{"formula": "trigonal Al2InN3", "sg": "P3m1, #156", "xc": "LAK", "computed largest E_g near the Fermi energy [eV]": 1.194, "computed E_gap (HOMO-LUMO) [eV]": 1.194}